Computed values

At the LAK on r2SCAN geometries level, an In atom (bonded to 5 O; 3.99 Å from the defect) at an O vacancy (charge 0; the missing O was bonded to 2 In and 2 Zn; nearest metals In at 1.7 Å, Zn at 1.8 Å, In at 2.4 Å, Ga at 3.0 Å and Zn at 3.5 Å) in InGaZnO$_4$ (amorphous) (remark: such values missed their lab check, which had only other elements; a learned potential made the glass; includes a lasting rearrangement of the glass) shows a ¹¹⁵In quadrupole coupling C_Q (eQV_zz/h) of -281 MHz.